Calculated properties

crystal & space group & case & method & shortest Mo–F bond length, q = -1 [Å] & distance of the Mo atom from the lattice site, charge -1 [Å] \\
\hline
alpha-aluminum trifluoride & R$\bar{3}$c, rhombohedral & molybdenum incorporated on the aluminum sublattice & r²SCAN & 2.09 & 0.00 \\